Cu4Mg2Ca [I4/mcm] | PBEsol | lowest optical phonon frequency at Γ (imaginary shown as negative): 71.69 cm-1
Zr2CuTe4 [Fd-3m] | PBEsol | density of electronic states g(E) within roughly 0.4 eV on either side of the Fermi level: 0.467 states/eV per atom
CuMg5(10-10) [P-62m], 13.8 Å film | rVV10 (remark: doubtful) | density of electronic states g(E) within roughly 0.2 eV on either side of the Fermi level: 0.452 states/eV per atom
In5Sb2PS3 [Pmm2] | TM (remark: doubtful: it includes the strain energy of another functional's geometry) | mixing energy relative to In5Sb3S3 and In5P3S3 in the Pmm2 structure: 16.88 meV atom⁻¹
NiCo [I4_1/amd], Ir dopant on a Co site (IrCo), 1 in 16 | SevenNet-0 (machine-learned potential) | substitution energy E_sub: 0.09 eV
Zn6AuPd2 [P-62m], neutral Pd-on-Zn antisite (PdZn) (12-fold site), 27-atom cell, from the pure elements | r2SCAN | formation energy E_f: -0.48 eV
InSbSe3 [Cmc2_1], two-dimensional (2D) nanosheet, 2 layers | TM | ionization potential: 5.15 eV
ScYCTe(11-20) [P6_3mc], 5.5 Å film | GAM | ionization potential: 4.06 eV
La2AuSb4 [P-4m2] | r2SCAN | E_f: -0.95 eV atom⁻¹
Mn2CdBr6, Se dopant on a Br site (SeBr) in a sheet, 1 in 24 | GAM (remark: doubtful: it includes the strain energy of another functional's geometry) | substitution energy E_sub: 2.12 eV
Al6IrSi2 [P31m] | r2SCAN (remark: doubtful) | density of electronic states g(E) within roughly 0.4 eV on either side of the Fermi level: 0.243 states/eV per atom
MgO2(110) [Pa-3], 6.8 Å film | r2SCAN | electron affinity: 2.37 eV